amorphous Si3N4 (NH2: 4.3 nm⁻², NH: 4.3 nm⁻²), C atom (bonded to 2 H, N and C) of intact adsorbed BuNH2, areal coverage of 0.86 per square nanometer by PBEsol ΔSCF on r2SCAN+rVV10 geometries (remark: not checked against measurements; one small patch, and a learned potential made the glass; the surface is metastable, as it has a lower form; a bond of the surface opens) -> core-level C 1s binding-energy shift (relative to C bonded to 2 H, N and C in gaseous BuNH2) -0.35 eV
OH-covered Cu2O(100) (5.6 bridging OH per nm²), a model for native Cu oxide, RuO4 adsorbed, 1.43 nm² surface unit cell, gas-phase pressure of 10 Pa by transition-state theory on HSE06-D3(BJ)//r2SCAN+rVV10 (remark: not checked against measurements; an electron probably moves on adsorption; its electronic state is in doubt) -> lg θeq for molecular adsorption at 250 °C, with no reactions considered 0.0